Task: estimate the RPBE//rev-vdW-DF2 result for the surface reaction Ru(dmpd)2* -> Ru(CH₃C(CH)CHC(CH₂)CH₃)(dmpd)* + H* over the (0001) facet of Ru precovered with 3.8 NH per nm² (1.59 nm² cell, dmpd: 2,4-dimethylpentadienyl) (remark: any barrier to entering the layer is left out).
Answer: apparent activation energy relative to the gas-phase reactant 2.09 eV

Q: What does r²SCAN give for F on N's site with added H near the interface of Al2O3 on GaN(0001) (0.4 Å into the GaN from interface 1, the Ga face, (0001), of GaN against Al2O3) (remark: one site in one model; includes a wider rearrangement of the stack; not checked against measurements)?
A: The H trapping energy relative to the H interstitial 5.1 Å into GaN (positive = bound), EF = EC of GaN is 1.47 eV.

Task: estimate the r²SCAN result for F-43m 3C-SiC with V impurities filling 3.12% of the Si sites (N_V = 1.5×10²¹ cm⁻³) (periodic array of neutral dopants, at the undoped r2SCAN lattice, site symmetry -42m, no spin-orbit coupling) (remark: not checked against measurements; another form is close in energy, and other methods may prefer it; one dopant per cell can't show mixed charge states).
Answer: no. of free carriers per dopant (host conduction or valence band) 0.00

Task: estimate the r²SCAN result for polar orthorhombic (Pca21) ZrO2 with Ce on 12.5% of the cation sites ((001) film at +2% biaxial strain, one quasi-random Zr28Ce4O64 cell, uniform polarization reversal with oxygen crossing the cation planes, through Pbcm) (remark: the same calculation in r2SCAN+rVV10 missed its lab check; real films switch at far lower fields).
Answer: ideal coercive field from the steepest point of the switching energy profile, forward 13.7 MV/cm and intrinsic coercive field from the maximum slope of the switching path, backward 13.7 MV/cm

Task: estimate the HSE06 on r2SCAN+rVV10 geometries result for rock salt AlN with Mg on 25% of the cation sites and Hf on 25% of the cation sites (stress-free, one quasi-random Al24Mg12Hf12N48 cell) (remark: not checked against measurements).
Answer: valence band top measured from that of the wurtzite phase, using anion alignment -0.40 eV and conduction-band offset relative to the wurtzite phase, aligned at the anions -0.16 eV

Q: What does PBEsol on HSE06 geometries give for Cl on O's site next to Mg on Al's site in α-Al2O3 [R-3c] (charge +1, spin 1/2, about C1 symmetry, nucleus: Cl with 3 Al at 2.13 to 2.26 Å and 1 Mg at 2.32 Å, part of the defect, 2.75 Å from the atom with the most spin) (remark: this charge is never the stable one)?
A: The CQ(³⁵Cl) is 14.6 MHz and the integrated spin magnetization in the atom's Voronoi volume is 0.008 electrons.

Task: estimate the r2SCAN+rVV10 result for the etch step (*O)2SiF2 + HF(g) + NH3(g) → (*O)SiF3 + *OH + NH3(g) (HF breaking the Si-O back bond, with NH3 as the proton's relay; once the site has reacted with 1 HF) on a-SiO₂ slab carrying 1.4 free OH per nm² of surface (at the Si that starts bonded to F at 1.58, F at 1.58, O at 1.59 and O at 1.60 Å, whose 1.60 Å bond breaks, 1.45 nm² cell) (remark: one patch of a glass that a learned potential made; one site of one small amorphous model; the surface is metastable, as it has a lower form).
Answer: ZPE contribution to the overall reaction energy (reactants and products both separated) 0.08 eV

Task: estimate the PBEsol ΔSCF on r2SCAN+rVV10 geometries result for a surface Si atom (bonded to O and 3 N, and to O of the adsorbate; 2.0 Å below the adsorbate-free surface's top heavy atom) beside intact adsorbed MeCHO on amorphous Si2N2O with 1.7 NH2, 3.4 OH and 3.4 NH per nm² (coverage 0.85 per nm²) (remark: its lab check passed, but had no case like this; one small patch, and a learned potential made the glass; the surface is metastable, as it has a lower form; at best metastable, as a reacted form is lower).
Answer: Si 2p3/2 BE (vs. E_vac of the adsorbate-free surface, one-point calibration to experiment) 107.08 eV and Si 2p3/2 chemical shift referenced to the substrate's own Si 2p3/2 line 0.62 eV

Task: estimate the r²SCAN result for Sn substituting for Al at the (112)[1-10] symmetric tilt grain boundary in θ-CuAl2 (substituting for Al 1.3 Å from the boundary plane, one solute atom per 0.83 nm²) (remark: not checked against measurements).
Answer: energy change on moving the solute from a substitutional site in bulk CuAl₂ to the segregation site -0.14 eV

Task: estimate the HSE06 on r2SCAN geometries result for a Zn atom (bonded to 3 O; to 4 O without the defect; 2.44 Å from the defect) at an O vacancy (charge +2; the missing O was bonded to 4 Zn; nearest metals Zn at 1.8 Å, Zn at 2.1 Å, Zn at 2.4 Å, Zn at 2.5 Å and Ga at 3.0 Å) in amorphous Ga-Zn mixed oxide with a molar Ga-to-Zn ratio of 1:1 (remark: such values missed their lab check; a learned potential made the glass).
Answer: zinc-67 quadrupolar coupling C_Q 45.1 MHz

Task: estimate the r2SCAN ΔSCF result for a Hf atom (bonded to 5 O at 1.97 to 2.23 Å; bonded to the added O; 2.6 Å into the monoclinic HfO2(001) from the electrode's outer plane) at interstitial O (0.9 Å outside the electrode's outer plane) in a stack of monoclinic HfO2(001) between TiN(111) electrodes (remark: atoms' shifts narrowly missed their lab check; one small model of the interface; a final state screened by an electron from the metal, up to 1 eV under the poorly screened one; the oxide's binding energies are probably too high).
Answer: Hf 4f binding-energy shift from gaseous HfF₄ (Fermi-level reference for the solid, vacuum-level reference for the gas) -9.33 eV

Q: What does G0W0@ωB97X-D3(BJ)//ωB97X-D3(BJ) give for gaseous BCl2(NC4H8) (name: dichloro(pyrrolidino)borane)?
A: The BE of occupied level 7 (levels counted from the highest, degeneracies grouped) is 12.8 eV, the BE of occupied level 8 (levels counted from the highest, degeneracies grouped) is 13.4 eV, the BE of occupied level 9 (levels counted from the highest, degeneracies grouped) is 13.9 eV, the BE of occupied level 10 (levels counted from the highest, degeneracies grouped) is 14.5 eV, the BE of occupied level 11 (levels counted from the highest, degeneracies grouped) is 15.1 eV and the BE of occupied level 12 (levels counted from the highest, degeneracies grouped) is 15.2 eV.

Task: estimate the r2SCAN on r2SCAN+rVV10 geometries result for an O atom (bonded to H and C, and to Al of the surface) of intact adsorbed iPrOH on Al(111) (clean surface) (coverage 0.91 per nm²).
Answer: Bader effective charge of oxygen in the ground state -1.34 e, Bader atomic charge q(O) in the core-hole final state, hole charge counted -0.99 e and adsorbate Bader electron gain in the core-hole state (overstates charge transfer) 0.49

Q: What does ωB97M-V//ωB97X-D3(BJ) give for the gas-phase formation of HfClF₃ and BCl₂F from HfF₄ and BCl₃ via ligand exchange (remark: not checked against measurements)?
A: The relative enthalpy ΔH of the singlet TS in step 1 of 2 at 298 K (separated reactants as zero) is -15.3 kJ/mol.

Q: What does r²SCAN give for interstitial oxygen near the HfO₂/Si(001) heterointerface (0.6 Å into the Si from interface 2, the lower (001) face of Si against HfO2, bonded to 2 Si at charge +2, bonded to 2 Si at charge 0) (remark: one site in one model; the same calculation in HSE06 missed its lab check)?
A: The effective Hubbard correlation energy U of the defect at charge +1 is -1.25 eV.

Task: estimate the PBE0-D3(BJ)//ωB97X-D3(BJ) result for the formation of Al(CH₃CH)(C₂H₅)₂ and NH₃ from Al(C₂H₅)₃ and NH₂ via gas-phase abstraction.
Answer: enthalpy of reaction at 298 K -62.1 kJ/mol

Task: estimate the r²SCAN result for a vacancy–aluminum defect pair (Vac_Ga–Al_Ga) in Ga1 In1 O4 Zn1 [P2/m] (Ga and Zn ordered in rows, charge -3, C1 symmetry, local vibrational mode: the highest of 2 found about its light atoms, mainly a stretch of O-Al).
Answer: modal KE fraction (O neighbour, 1.75 Å from defect Al) 0.66 and mode kinetic energy fraction on the defect Al 0.28

Task: estimate the RPBE on rescaled r2SCAN geometries result for oxygen trapped by the tantalum vacancy in B2 Ta1 [P6/mmm] (O next to 2 B, including the vacancy's formation, O taken from O2 gas, removed Ta referred to the pure element) (remark: not checked against measurements; the real crystal is probably full of vacancies, unlike this ideal one).
Answer: solution energy without ZPE correction 1.00 eV and solution energy E_sol with r²SCAN ZPE 1.07 eV

Task: estimate the r2SCAN with half a core hole result for an O atom (neighbours Ga at 1.84 Å (which has 4 O), Ga at 1.89 Å (3 O), Zn at 2.05 Å (4 O); 2.44 Å from the defect) at an O vacancy (charge 0; the missing O was bonded to 2 Ga and 1 Zn; nearest metals Ga at 1.4 Å, Ga at 1.7 Å, Zn at 2.1 Å, Ga at 3.5 Å and Ga at 3.8 Å) in amorphous Ga-Zn mixed oxide with a molar Ga-to-Zn ratio of 2:1 (1 eV broadening, energy scale calibrated to ZnO's measured peak) (remark: not checked against measurements; a learned potential made the glass).
Answer: X-ray absorption cross-section σ at O K-edge peak 1 of 4 1.00 Mb, O K-edge XAS peak cross-section (peak 2 of 4) 0.94 Mb, O K-edge absorption cross section at the 3rd of 4 peaks 0.86 Mb and maximum cross-section of the 4th of 4 peaks in the O K-edge absorption spectrum 0.66 Mb

Q: What does optB86b-vdW give for a 4-layer GaS stack with AbbA BaaB AccA CaaC stacking (sites lettered from the bottom, anions in capitals) (remark: not checked against measurements)?
A: The vdW gap d_vdW between layers 1 and 2 from the bottom (atomic plane to atomic plane) is 3.157 angstrom, the vdW gap d_vdW between layers 2 and 3 from the bottom (atomic plane to atomic plane) is 3.118 angstrom and the vdW gap d_vdW between layers 3 and 4 from the bottom (atomic plane to atomic plane) is 3.157 angstrom.

Task: estimate the r2SCAN+rVV10 result for wurtzite GaN co-doped with Zn (8.33% of cation sites) and Ti (8.33% of cation sites) ((0001) film at 0% biaxial strain, one quasi-random Ga40Zn4Ti4N48 cell, uniform polarization reversal through the layered hexagonal structure).
Answer: average volume per cation in the transition-state structure 21.91 Å3, axial ratio c/a of the saddle-point configuration 1.550 and computed electronic band gap (at the transition state) 2.0 eV

Task: estimate the r²SCAN result for tetragonal (P42/nmc) Hf0.5Zr0.5O2 with Sc on 6.25% of the cation sites and P on 6.25% of the cation sites (stress-free, one quasi-random Hf14Zr14Sc2P2O64 cell) (remark: not checked against measurements; the tetragonal cell is distorted, and is tetragonal only on average; the cell is held, and may deform if free).
Answer: mean optical dielectric constant 4.71

Q: What does r2SCAN on HSE06 geometries give for In on Hf's site next to Y on Hf's site in monoclinic HfO2 [P21/c] (charge -1, spin 1/2, about C1 symmetry, nucleus: O with 4 Hf at 2.14 to 2.26 Å, 2.69 Å from the atom with the most spin) (remark: this charge is never the stable one)?
A: The CQ(¹⁷O) is 0.71 MHz and the integrated spin magnetization in the atom's Voronoi volume is 0.030 electrons.

Task: estimate the RPBE//rev-vdW-DF2 result for CoH(PF₃)₄ on Co/Si-terminated CoSi(100) with 2.6 preadsorbed PF₃ per nm² (1.56 nm² cell) (remark: the same calculation in rev-vdW-DF2 missed its lab check on clean surfaces).
Answer: Ead (negative = bound) 0.51 eV and change in adsorption energy relative to the clean surface (positive = weaker binding) -0.07 eV

Task: estimate the G0W0@ωB97X-D3(BJ)//ωB97X-D3(BJ) result for gaseous InHEt2 (name: diethylhydridoindium) (remark: not checked against measurements).
Answer: BE of occupied level 2 (levels counted from the highest, degeneracies grouped) 9.5 eV, BE of occupied level 3 (levels counted from the highest, degeneracies grouped) 12.4 eV, BE of occupied level 4 (levels counted from the highest, degeneracies grouped) 12.8 eV, BE of occupied level 5 (levels counted from the highest, degeneracies grouped) 13.1 eV, BE of occupied level 6 (levels counted from the highest, degeneracies grouped) 14.4 eV and BE of occupied level 7 (levels counted from the highest, degeneracies grouped) 14.8 eV

Task: estimate the DD-PBE0 on HSE06 geometries result for cadmium at the silicon position (Cd_Si) in zinc-blende Si₀.₅Ge₀.₅ (an ordered alloy, charge -1, spin 1/2, about Cs symmetry, nucleus: Ge with 4 Si at 2.40 to 2.41 Å, 3.79 Å from the atom with the most spin, mean of 2 alike) (remark: sensitive to the k-mesh; the isotropic part lacks core polarization).
Answer: isotropic hyperfine coupling A_iso of the ⁷³Ge nucleus -6.28 MHz and uniaxial part (A∥ − A_iso)/2 of the Ge-73 hyperfine tensor -2.01 MHz

Task: estimate the r2SCAN on HSE06 geometries result for antimony at the nitrogen position (Sb_N) in wurtzite AlN (charge +1, spin 1/2, about C3v symmetry, nucleus: Al with 4 N at 1.88 to 1.89 Å, 4.56 Å from the atom with the most spin, mean of 6 alike) (remark: the isotropic part lacks core polarization).
Answer: ²⁷Al isotropic hyperfine coupling constant 0.69 MHz and ²⁷Al dipolar hyperfine coupling b (A∥ = a_iso + 2b) 0.39 MHz

Task: estimate the detailed balance with unit sticking on RPBE//rev-vdW-DF2 result for C2H2 adsorbed on Ir(100) (remark: the same calculation in rev-vdW-DF2 missed its lab check on binding energies).
Answer: base-10 logarithm of the desorption rate constant in s⁻¹ at 200 °C -13.8, base-10 logarithm of the desorption rate constant in s⁻¹ at 300 °C -8.4 and base-10 logarithm of the desorption rate constant in s⁻¹ at 400 °C -4.6

Q: What does LC-ωPBE-D3(BJ)/SMD//B3LYP-D4 give for the reaction of the SiCN model cluster Si(CH₂SiH₃)(OH)₂-NHSiH₃ with HF₂⁻ and NH₄⁺ in water that breaks the Si–N bond (3 further explicit waters, etchant at 1 mol/L, its parts already together, associative path) (remark: this method missed its lab check)?
A: The ΔGRC relative to isolated reactants (T = 25 °C) is 13.6 kJ/mol, the activation free energy from the separated reactants to the first transition state (Si–F bond formation) at 25 °C is 60.5 kJ/mol, the free energy ΔG of the reaction intermediate referenced to infinitely separated reactants (adduct, 25 °C) is 9.8 kJ/mol, the Gibbs free energy of TS2 (Si–N bond cleavage) relative to the separated reactants at 25 °C is 18.1 kJ/mol and the free energy of the product complex with respect to the isolated reactants at 25 °C is -19.7 kJ/mol.

Task: estimate the HSE06 on r2SCAN geometries result for an O atom (neighbours Ga at 1.77 Å (which has 4 O), Ga at 1.82 Å (3 O); 2.96 Å from the defect) at an O vacancy (charge 0; the missing O was bonded to 3 Ga; nearest metals Ga at 1.5 Å, Ga at 1.5 Å, Ga at 3.4 Å, Ga at 3.7 Å and Ga at 3.7 Å) in amorphous In-Ga mixed oxide with a molar In-to-Ga ratio of 1:5 (remark: such values missed their lab check; a learned potential made the glass; includes a lasting rearrangement of the glass).
Answer: ¹⁷O quadrupole coupling C_Q (eQV_zz/h) -6.06 MHz and electric field gradient asymmetry parameter 0.23

Q: What does HSE06//r2SCAN+rVV10 give for the reaction NH2(surface) + 1/2 F2(g) → F(surface) + 1/2 N2(g) + H2(g) on GaN(10-10), with one NH2 on each top Ga and one H on each top N, after replacing 1.0 NH2 per nm² by F (0.99 nm² cell) (remark: not checked against measurements)?
A: The ΔEr averaged over coverage from 0 to this value is -2.80 eV.

Task: estimate the transition-state theory on r2SCAN+rVV10 result for the reaction Si-C + H2S → Si-SH + H-C of one molecule with one Si-C bond in amorphous SiOCN with 11% H (modelled as Si40O40N18C10H14) (at one 1.98 Å bond picked for a low transition state and for a low product, with the attacked Si bonded to 2 O, 1 N and 1 C, and the leaving C to 2 H and 2 Si at angles of 97°, 109° and 140° to the bond) (remark: not checked against measurements; the glass is a bond-switching model; no tunnelling or back reaction).
Answer: log10 of the pre-exponential factor in s⁻¹ at 25 °C, including the zero-point contribution 13.4, base-10 logarithm of the unimolecular rate constant in s⁻¹ for reaction of the pre-reactive complex at 400 °C 4.7, log10 of the pre-exponential factor in s⁻¹ at 400 °C, including the zero-point contribution 12.5, base-10 logarithm of the unimolecular rate constant in s⁻¹ for reaction of the pre-reactive complex at 900 °C 7.8 and log10 of the pre-exponential factor in s⁻¹ at 900 °C, including the zero-point contribution 12.2